## Ru₃Sm₂Na₃O₁₂ (P1̄)
HSE06 hybrid DFT results
remark: 4f moments left out
net magnetic moment μ: 0.15 μ_B/atom

## tetragonal Ru2Si3 (P-4c2)
r2SCAN meta-GGA results
net magnetic moment μ: 0.00 μ_B/atom

## Al₂O₂ClF (P2₁/m)
r²SCAN+rVV10 results
net magnetic moment μ: 0.00 μ_B/atom

## BiAgCs₂ (Cmcm)
GGA-PBE results
net magnetic moment μ: 0.00 μ_B/atom

## CaAs₂O₆ (P3̄1m)
GGA-PBEsol results
net magnetic moment μ: 0.00 μ_B/atom

## ordered Na₀.₅Li₀.₅MgF₃ (Immm)
r2SCAN meta-GGA results
net magnetic moment μ: 0.00 μ_B/atom

## NbK₂Br₄F₂ (C2/m)
r²SCAN+rVV10 results
net magnetic moment μ: 0.00 μ_B/atom

## KBa2CoO5 (I4/mcm)
r²SCAN+U results
net magnetic moment μ: 0.57 μ_B/atom

## Al₂CsF₇ (P2/c)
r²SCAN+rVV10 results
net magnetic moment μ: 0.00 μ_B/atom

## TiLiS₂ (Fd3̄m)
GGA-PBE results
net magnetic moment μ: 0.06 μ_B/atom

## ordered Na₁.₅Li₀.₅MnO₃ (C2/m)
r²SCAN+U results
remark: the magnetic order is undecided
net magnetic moment μ: 0.50 μ_B/atom

## RuLi₂H₈ (P1)
r²SCAN+rVV10 results
net magnetic moment μ: 0.00 μ_B/atom